DFT results

Crystal & System & Method & Remark & Result \\
\hline
the reaction Si3H8* → SiH3SiHSiH3* + H* on Si-terminated NbSi2(10-12) precovered with 7.8 CH3 per nm² & 1.53 nm² cell & RPBE//rev-vdW-DF2 & the surface itself rearranges; the layer rearranges into a higher form than its reference, and a lower one may exist; an adsorbed state may be short-lived; the barrier may be too high, as the path starts above the reactants' lowest state; may include a further rebuilding of the surface & transition-state energy relative to the separately adsorbed products 0.86 eV \\
reaction SiHCl3* → SiHCl2* + Cl* on Ru/Si-terminated CsCl-type RuSi(110) with 6.2 CO per nm² preadsorbed & supercell area of 0.97 nm² & optB88-vdW//rev-vdW-DF2 & the same calculation in rev-vdW-DF2 missed its lab check on clean surfaces' barriers; the surface itself rearranges; DFT didn't follow the whole path & transition-state energy relative to the separately adsorbed products 1.97 eV \\
SiH3Cl* dissociating to SiH3* + Cl* on Ni/Si-terminated NiSi(111) at 1.3 iPr-amd/nm² & 1.54 nm² cell, iPr-amd: N,N'-diisopropylacetamidinate & r²SCAN+rVV10//rev-vdW-DF2 & the same calculation in rev-vdW-DF2 missed its lab check on clean surfaces' barriers; only an estimate, as no saddle converged & transition-state energy relative to the separately adsorbed products 1.36 eV; E_a,app (from the gas-phase reactant) -0.47 eV \\
reaction HI* → H* + I* on Ru(0001) precovered with 2.5 acac per nm² & 1.59 nm² cell, acac: acetylacetonate & r²SCAN+rVV10//rev-vdW-DF2 & the same calculation in rev-vdW-DF2 missed its lab check on clean surfaces' barriers; the layer rearranges into a higher form than its reference, and a lower one may exist; a lower path, on which other bonds change too, may exist; the saddle is mainly another motion than the bond's breaking & transition-state energy relative to the separately adsorbed products 2.98 eV \\
CH3OH* → CH2OH* + H* on Mo(110) precovered with 2.9 (CH3)3CN/nm² & supercell area of 1.75 nm² & RPBE//rev-vdW-DF2 & - & transition-state energy relative to the separately adsorbed products 1.35 eV; E_a,app (from the gas-phase reactant) 1.45 eV \\
HCl* decomposition into Cl* and H* on the Si-terminated (111) surface of CoSi2 precovered with 5.4 N atoms per nm² & supercell area of 1.12 nm² & rev-vdW-DF2 & this method missed its lab check on clean surfaces' barriers; the surface itself rearranges; the layer rearranges into a lower form than its reference; counts from the reactant's rearranged layer; may include a further rebuilding of the surface; the layer is metastable & transition-state energy relative to the separately adsorbed products 1.22 eV \\
elementary step Si2H6* → SiH3SiH2* + H* on tetragonal WSi2(112) (Si termination) with CH3 pre-adsorbed at 4.8 per nm² & supercell area of 1.24 nm² & RPBE//rev-vdW-DF2 & the layer rearranges into a higher form than its reference, and a lower one may exist & transition-state energy relative to the separately adsorbed products 0.34 eV \\
breakdown of HCOOH* into HCO* and OH* on an Rh(211) surface carrying a preadsorbed Cl layer of 5.6 atoms per nm² & supercell area of 1.07 nm² & RPBE//rev-vdW-DF2 & the barrier may be too high, as the path starts above the reactants' lowest state; the layer rearranges into a higher form than its reference, and a lower one may exist & transition-state energy relative to the separately adsorbed products 0.87 eV; E_a,app (from the gas-phase reactant) 1.64 eV; change in apparent activation energy relative to the clean surface, both measured from the gas phase 1.13 eV \\